When NpSn<sub>2</sub>S<sub>4</sub> in Cmmm, #65 is calculated with r2SCAN+rVV10, the PDOS(E<sub>F</sub>) of neptunium 6d orbitals per eV per atom of Np is 0.018, the PDOS(E<sub>F</sub>) of neptunium 5f orbitals per eV per atom of Np is 0.44, the PDOS(E<sub>F</sub>) of tin 5s orbitals per eV per atom of Sn is 0.006, the PDOS(E<sub>F</sub>) of tin 5p orbitals per eV per atom of Sn is 0.015 and the PDOS(E<sub>F</sub>) of sulfur 3p orbitals per eV per atom of S is 0.010.
When Tl<sub>2</sub>Zn(H<sub>2</sub>P<sub>2</sub>O<sub>7</sub>)<sub>2</sub>·2H<sub>2</sub>O in P-1, #2 is calculated with r2SCAN shifted to the HSE06 gap, the principal refractive index at 589 nm (34° from a) is 1.65, the refractive index at 589 nm for light polarized at 27° to b is 1.65 and the RI at 589 nm (24° from the c axis) is 1.68.
When Cu<sub>6</sub>AgGa<sub>6</sub> in Immm, #71 is calculated with r2SCAN meta-GGA, the Re ε<sub>r</sub> at 633 nm wavelength is -20 and the imaginary part of the dielectric function at 633 nm is 28.
We ran r2SCAN meta-GGA on CrCoAlB<sub>2</sub> in Amm2, #38 and found that its net magnetic moment μ is 0.00 Bohr magnetons per atom.